Calculated properties

compound, symmetry, case, theory, on-site force constant of Na along the softest direction [eV/Å²], middle eigenvalue of the on-site force-constant matrix of Na [eV/Å²], on-site force constant of Na along the stiffest direction [eV/Å²]
cubic boron arsenide, "F-43m, No. 216", "Na_B, net charge -2, off-centre Na in the optimised geometry, akin to an interstitial with an adjacent vacancy", DFT-r2SCAN, 6.3, 14.3, 14.3